vanadium oxide V6O13 (space group C2/m, monoclinic) by PBE+U -> bulk modulus 152 GPa